Q: What does HSE06 give for an extra carbon atom in an interstitial position near the Al2O3/SiC(0001) boundary (4H polytype) (d = 4.0 Å into a-Al2O3, interface 2 (4H-SiC C face, (000-1)), 1Al+2O bonded at charge +2, 5Al bonded at charge -4) (remark: one site in one model)?
A: The net spin moment (charge state -2) is 0.00 μB, the length of the C atom's shortest bond, to O (charge state -2) is 1.597 Å and the intrinsic atomic orbital (IAO) charge of the C atom (charge state -2) is -0.76 e.

Task: estimate the r²SCAN result for an O atom (bonded to 3 In; 3.52 Å from the defect) at interstitial H (charge -1; as a hydroxyl; nearest metals Ga at 2.5 Å, In at 2.6 Å, Ga at 2.8 Å, In at 2.9 Å and Ga at 2.9 Å) in In-Ga-O in the amorphous phase (In:Ga at. ratio 1:2) (remark: not checked against measurements; a learned potential made the glass; metals trap two of the electrons, and in HSE06 such forms are almost never as stable as charge +1; includes a lasting rearrangement of the glass; without the cell's charged background, about 0.2 eV higher per unit of positive charge; with the core hole its sign may differ).
Answer: initial-state O 1s binding-energy shift (relative to its element's mean in the defect-free film) -0.51 eV and initial-state O 1s binding-energy shift (relative to the same atom without the defect) 0.01 eV

Q: What does HSE06 on r2SCAN geometries give for MgZnO2 (Pmc21) with Ge on 6.25% of the Mg sites (1.3×10²¹ cm⁻³) (ordered alloy, periodic array of neutral dopants, at the undoped r2SCAN lattice, no spin-orbit coupling) (remark: not checked against measurements; the conduction band edge is ill-defined)?
A: The shift on doping of the lowest level into which the conduction band edge splits is -2.112 eV, the spectral weight of the lowest level into which the conduction band edge splits is 21 %, the shift on doping of the second-lowest level into which the conduction band edge splits is 0.407 eV and the spectral weight of the second-lowest level into which the conduction band edge splits is 76 %.

Task: estimate the binary-encounter-Bethe (BEB) theory on G0W0 levels//ωB97X-D3(BJ) result for gaseous NbCl5(C2H4) (name: pentachloro(ethylene)niobium) (remark: not checked against measurements).
Answer: total electron-impact ionization cross section at 12 eV 0.540 Å², total electron-impact ionization cross section at 15 eV 3.94 Å², total electron-impact ionization cross section at 20 eV 10.7 Å², total electron-impact ionization cross section at 30 eV 19.5 Å², total electron-impact ionization cross section at 50 eV 26.3 Å² and total electron-impact ionization cross section at 70 eV 27.3 Å²

Q: What does r²SCAN give for S diffusion along the coincidence interface of Ir(111) with N-terminated wurtzite AlN(000-1) (periodic interface cell with 4:3 surface cells, 30° between the lattices, AlN strain 1% × 1%) (remark: this method missed its lab check; an idealized interface)?
A: The activation energy including any defect formation (along [-101]) is 1.42 eV, the activation energy including any defect formation (along [1-21]) is 1.42 eV, the activation energy in the easiest direction minus the bulk's is -1.30 eV and the activation energy in the easiest direction minus the bulk's, plus the segregation energy is -3.73 eV.

Task: estimate the DD-PBE0 on HSE06 geometries result for a defect pair of Ga-site Be and a vacancy on the Ga sublattice in β-Ga2O3 (charge -1, spin 1/2, on the Ga site with 4 O at a mean 1.84 Å and the Ga site with 6 O at a mean 2.00 Å, about C1 symmetry, nucleus: Ga with 5 O at 1.86 to 2.05 Å, 2.72 Å from the atom with the most spin) (remark: this charge is never the stable one; the ground state is unsure).
Answer: quadrupole coupling eQVzz/h of ⁶⁹Ga 18.0 MHz and net spin on the atom (in its Voronoi cell) 0.002 electrons

Q: What does r2SCAN-D4/SMD//B3LYP-D4 give for the aqueous cleavage of the Si-N bond of Si(OSi(OH)3)(OH)2-NHSiH3 (a cluster model of nitride with silica on it) by HF with H3PO4 (3 further explicit waters, etchant at 1 mol/L, its parts already together, associative path) (remark: this method missed its lab check)?
A: The Gibbs energy of the reactant complex relative to the separated reactants (25 °C) is 1.7 kJ/mol, the Gibbs energy of the first transition state relative to the separated reactants (Si-F forms, 25 °C) is 13.1 kJ/mol, the Gibbs energy of the intermediate relative to the separated reactants (adduct, 25 °C) is -24.6 kJ/mol, the Gibbs energy of the second transition state relative to the separated reactants (Si-N breaks, 25 °C) is -18.9 kJ/mol and the Gibbs energy of the product complex relative to the separated reactants (25 °C) is -69.8 kJ/mol.

Task: estimate the r2SCAN+rVV10 result for the etch step (*Ge)SiBr3 + HCl(g) → *GeH + SiBr3Cl(g) (HCl breaking the last Si-Ge back bond) on Ge(111) with a monolayer of H (one on each outermost Ge atom) (1.25 nm² supercell) (remark: not checked against measurements).
Answer: adsorption energy before reaction (negative if bound) -0.21 eV, reaction energy (from the separated reactants to the separated products) -0.24 eV, reaction energy (from the separated reactants to the adsorbed products, before desorption) -0.55 eV and desorption energy of the gaseous product 0.31 eV